Computed values

When monoclinic K₂ErSbTe₄ (P2/m, No. 10) is calculated with r2SCAN+rVV10, the formation energy is -1.12 eV atom⁻¹.

When rhombohedral GaSn₂Bi (R3m, No. 160) is calculated with r2SCAN+rVV10 (remark: metallic, and in good metals electrons carry most of the heat), the Pugh's ratio B/G is 3.27, the longitudinal speed of sound is 3.07 km s⁻¹, the v_t is 1.43 km s⁻¹, the Debye velocity is 1.61 km s⁻¹, the Debye temperature (Θ_D) is 159 K and the κ_min is 0.36 W m-1 K-1.

We ran r2SCAN+SOC on Rb2SrThSe4 (P2/m) and found that its spin-orbit splitting energy Δ_0 of the valence band is 0.28 eV, its spin splitting of the valence band is 0.00 meV, its k-linear spin-splitting coefficient of the valence band is 0.00 eV Å, its energy separation of the spin-split conduction bands is 0.00 meV and its spin-splitting coefficient α for conduction electrons is 0.00 eV Å.

When Y5Ag4Al (P4/mmm) is calculated with DFT (r2SCAN), the calculated band gap E_g is 0.00 eV.

When tetragonal BiHfGe₂O₈ (I4̄m2, No. 119) is calculated with DFT (r2SCAN), the Re(ε) at 633 nm is 4.5 and the imaginary dielectric function ε_2(633 nm) is 1.2.

When hexagonal Mg₆AgIn (P6̄m2, No. 187) is calculated with DFT (r2SCAN), the B_0 is 48 GPa.

When tetragonal Ba₄OF₆ (P4₂/nmc, No. 137) is calculated with DFT (r2SCAN), the mean net atomic charge of Ba from Bader analysis is 1.66 e, the mean net atomic charge of O from Bader analysis is -1.47 e and the mean net atomic charge of F from Bader analysis is -0.86 e.

We ran r2SCAN+rVV10 on rhombohedral FrK₂Cu₃As₂ (R3̄m, No. 166) and found that its zz component of the Fr electric-field-gradient tensor in its principal axis system is -12.6 ×10²¹ V/m², its quadrupole asymmetry parameter for francium is 0.00, its zz component of the K electric-field-gradient tensor in its principal axis system is 1.31 ×10²¹ V/m², its quadrupole asymmetry parameter for potassium is 0.00, its absolute value of the nuclear quadrupole coupling constant of potassium is 1.90 MHz and its highest K NQR frequency is 0.952 MHz.

We ran r2SCAN+rVV10 on rhombohedral SrGa₂As₂ (R3̄m, No. 166) and found that its ratio of absorption cross-section to particle volume for a small sphere suspended in water at wavelengths of 400 to 700 nm is 4.9 μm²/μm³ and its ratio of absorption cross-section to particle volume for a small sphere suspended in water at wavelengths of 700 to 1350 nm is 0.78 μm²/μm³.

We ran DFT (r2SCAN) on trigonal SrInPuO₆ (P3̄1c, No. 163) and found that its ΔE_hull is 124 meV per atom, its cohesion energy is 5.13 eV atom⁻¹, its mass density is 6.41 g/cm³ and its formation enthalpy with spin-orbit coupling is -2.479 eV atom⁻¹.

Measurements on Cu0.5Ni0.5 (alloy, Fm-3m) find a Young's modulus of 200 GPa (film, homogeneous annealed foil, (111) texture, in-plane, microtensile test). We ran DFT (r2SCAN) on hexagonal NiCu (P6₃/mmc, No. 194) and found that its shear modulus μ is 75.4 GPa, its elastic modulus is 200 GPa, its Poisson ratio (ν) is 0.33, its mass density is 9.32 g/cm³, its bulk modulus of elasticity is 193 GPa and its universal anisotropy factor A_U is 0.42.

When cubic NiAsSe (P2₁3, No. 198) is calculated with hybrid DFT (HSE06), the calculated band gap E_g is 0.00 eV.

We ran DFT (r2SCAN) on tetragonal Ta₄Nb₃Fe (P4/mmm, No. 123) and found that its formation energy is 0.01 eV atom⁻¹.

When orthorhombic BaZnSn₂ (Cmcm, No. 63) is calculated with DFT (r2SCAN), the per-atom electron population of the occupied Sn(5p) states is 3.4 and the occupied Sn 5p band center relative to the Fermi level is -2.54 eV.

When monoclinic PdAu₂Bi₆ (P2₁/c, No. 14) is calculated with r2SCAN+rVV10, the per-atom electron population of the occupied Bi(6p) states is 3.1 and the occupied Bi 6p band center relative to the Fermi level is -3.08 eV.

We ran DFT (r2SCAN) on orthorhombic ScRhCuAu (Pmmm, No. 47) and found that its per-atom electron population of the occupied Au(5d) states is 9.6 and its occupied Au 5d band center relative to the Fermi level is -5.65 eV.

We ran DFT (r2SCAN) on Ag2Au3Zn3 (Immm) and found that its B_0 is 126 GPa.

When hexagonal Rb₃Nb₂Br₉ (P6₃/mmc, No. 194) is calculated with hybrid DFT (HSE06), the calculated band gap E_g is 1.16 eV.

We ran DFT (r2SCAN) on Sr2PdGa7 (P-4m2) and found that its ratio of absorption cross-section to particle volume for a small sphere suspended in water at wavelengths of 400 to 700 nm is 13 μm²/μm³ and its ratio of absorption cross-section to particle volume for a small sphere suspended in water at wavelengths of 700 to 1350 nm is 6.3 μm²/μm³.

When Ca2YZn4Ge4 (Immm) is calculated with DFT (r2SCAN), the Re(ε) at 633 nm is 10 and the imaginary dielectric function ε_2(633 nm) is 15.

When tetragonal Zr₂CuAs₄ (P4̄m2, No. 115) is calculated with DFT (r2SCAN), the density of electronic states at ε_F is 0.20 per eV per atom.

We ran DFT (r2SCAN) on orthorhombic CsZnAcF₆ (Imma, No. 74) and found that its r2SCAN E_g w/o SOC is 5.44 eV.

We ran DFT (r2SCAN) on CaRuB4 (Cmmm) and found that its ratio of absorption cross-section to particle volume for a small sphere suspended in water at wavelengths of 400 to 700 nm is 13 μm²/μm³ and its ratio of absorption cross-section to particle volume for a small sphere suspended in water at wavelengths of 700 to 1350 nm is 5.0 μm²/μm³.

We ran DFT (r2SCAN) on hexagonal Y₆FeAl₂ (P6̄2m, No. 189) and found that its zz component of the Fe electric-field-gradient tensor in its principal axis system is 0.19 ×10²¹ V/m², its quadrupole asymmetry parameter for iron is 0.00, its zz component of the Al electric-field-gradient tensor in its principal axis system is 2.98 ×10²¹ V/m², its quadrupole asymmetry parameter for aluminum is 0.00, its absolute value of the nuclear quadrupole coupling constant of aluminum is 10.6 MHz and its highest Al NQR frequency is 3.17 MHz.